We ran r²SCAN+rVV10//rev-vdW-DF2 on acac ligand loss from Al(CH₃CH(CH₂)CH₃)2(acac)* to give Al(CH₃CH(CH₂)CH₃)2* and acac* on the Al/Sc termination of Al₃Sc(111) (acac: acetylacetonate) (remark: this method puts whole depositions too far uphill) and found that its energy change of the surface reaction, each species adsorbed on its own is -0.18 eV.
When the reaction O-Ru(EtCp)* + N2H4 → O-Ru(NHNH2)* + EtCpH (co-reactant's ligand exchange; following O-H* + Ru(EtCp)(dmpd) → O-Ru(EtCp)* + Hdmpd; the grafted Ru is bonded to one O and one OH of the surface; dmpd = 2,4-dimethylpentadienyl) on hydroxylated (101) surface of α-cristobalite SiO₂, 4.9 OH nm⁻², all single silanols (in-plane supercell area 1.63 nm²) is calculated with r²SCAN+rVV10 (remark: not checked against measurements; the reference surface relaxed to a lower form), the adsorption energy prior to reaction, negative for binding is -1.50 eV, the ΔE_rxn from the separated reactants to the separated products is 2.26 eV, the ΔE_rxn from the separated reactants to the separated products, at the most favourable site found is 1.94 eV, the ΔE_rxn from the separated reactants to the adsorbed products, prior to desorption is -0.35 eV and the ΔE_des of the gaseous product is 2.61 eV.
We ran PBEsol on rescaled r²SCAN geometries on the S-S pair (S on Cu's site) in Cu (Fm-3m) (108-site supercell) (remark: the same calculation in r2SCAN missed its lab check on indium's pairs in Cu and Ag; the two sharing one site, which wasn't tried, may be lower; the interaction reaches far, so further shells and periodic images may matter) and found that its Eb of the most stable configuration found (Eb > 0 for attraction) is 0.301 eV.
When Pca2₁ HfO₂ with 18.8% In on cation sites, compensated by vacancies on 4.69% of O sites (σ = 0, Hf₂₆In₆O₆₁ SQS (one configuration), lowest path found for P reversal of 32 f.u., no constraint on the path) is calculated with HSE06 on r²SCAN+rVV10 geometries, the calculated E_gap (at the transition state) is 4.41 eV.
When Ga(CH3)3 on the clean Co (0001) face (coverage 1.19 per nm², reacted: split into GaCH3 (on Co) and 2 × CH3 (on Co), 2 Ga-C bonds opened) is calculated with vdW-DF2 (remark: the same calculation in r2SCAN+rVV10 missed its lab check; other products may be lower), the E_ads for reactive adsorption from the gas phase (negative if exothermic) is -0.97 eV.
When solid Sn(iPr-amd)2 (molecular crystal, space group Pbca, Z = 8) is calculated with rev-vdW-DF2 (remark: this method missed its lab check on differences between like compounds; melting and decomposition are ignored; this method overstates metal-organics' vapor pressures, on average over tenfold; this functional's sublimation energies depend on the pseudopotentials), the base-10 logarithm of the vapor pressure in Pa at 25 °C is -4.5, the base-10 logarithm of the vapor pressure in Pa at 100 °C is -0.1, the base-10 logarithm of the vapor pressure in Pa at 150 °C is 1.9, the base-10 logarithm of the vapor pressure in Pa at 200 °C is 3.5 and the temperature for a sublimation pressure of 1 Torr is 429 K.
When substitutional silver on the zinc site paired with substitutional sulfur on the oxygen site in zinc monoxide (ZnO) (q = -1) is calculated with DFT-r2SCAN (remark: such values missed their lab check), the oxygen 1s initial-state chemical shift in binding energy, referenced to the perfect lattice and averaged over the 2 atoms in the lower-valued of 2 distinct sets lying 2.7 Å from the centre of the defect is -0.99 eV, the initial-state ΔEB(O 1s) w.r.t. perfect crystal (one atom at r = 2.7 Å from defect center, higher-valued of 2 site types at this r) is -0.89 eV, the O 1s binding energy shift relative to defect-free bulk in the initial-state approximation (single atom 3.2 Å from the defect centre) is -0.36 eV, the initial-state EB(defective) − EB(pristine) for O 1s, averaged over 2 atoms 4.4 Å from the defect center is -0.26 eV, the O 1s binding energy shift relative to defect-free bulk in the initial-state approximation (single atom 5.0 Å from the defect centre) is -0.52 eV and the O 1s binding energy shift relative to defect-free bulk in the initial-state approximation (single atom 5.3 Å from the defect centre) is -0.47 eV.
When Co substituting for Si at the (011) twin boundary in C54 TiSi₂ (0.88 at./nm² of solute, a < b < c) is calculated with LDA + Landauer transport (remark: the same calculation in r2SCAN missed its lab check on pure metals' clean boundaries; what a magnetic solute adds depends strongly on the functional; the functionals differ on the solute's moment; may not be converged; its magnetic state is unsure), the spin-up areal resistance is 2.30 fΩ m² and the spin-down specific resistance is 2.30 fΩ m².
We ran DFT-r2SCAN on molybdenum (Mo) (Im3̄m, #229) (isotropic in-plane tensile strain, (100) orientation, out-of-plane lattice spacing optimized) and found that its d(Mo–Mo) of the most stretched bond at a biaxial strain of 0% is 3.151 Å, its d(Mo–Mo) of the most stretched bond at a biaxial strain of 0.8% is 3.177 Å, its d(Mo–Mo) of the most stretched bond at a biaxial strain of 2% is 3.214 Å, its d(Mo–Mo) of the most stretched bond at a biaxial strain of 4% is 3.277 Å, its d(Mo–Mo) of the most stretched bond at a biaxial strain of 6% is 3.340 Å and its d(Mo–Mo) of the most stretched bond at a biaxial strain of 8% is 3.404 Å.
We ran LAK on r²SCAN geometries on an In atom (bonded to 6 O; to 5 O without the defect; 3.84 Å from the defect) at an O vacancy (charge +2; the missing O was bonded to 4 In; nearest metals In at 2.2 Å, In at 2.3 Å, In at 2.3 Å, In at 2.7 Å and In at 3.6 Å) in amorphous In2O3 (remark: such values missed their lab check, which had only other elements; a learned potential made the glass; includes a lasting rearrangement of the glass; the sign means little, as η is near 1) and found that its ¹¹⁵In nuclear quadrupole coupling constant (C_Q) is -189 MHz.
When pseudomorphic V on bare TiN(111), ending in Ti is calculated with DFT-PBEsol (remark: the same calculation in r2SCAN+rVV10 missed its lab check on wetting; the program warned about an electronic state; the slab's magnetism may be an artefact), the energy released per atom on forming the first monolayer from free gas-phase atoms (positive if exothermic) is 5.32 eV.
When Pt(cod) adsorbed on Pt(111) (cod: 1,5-cyclooctadiene) is calculated with rev-vdW-DF2 (remark: this method missed its lab check), the energy of formation from Pt(s), CH₄(g) and H₂(g) is 6.01 eV.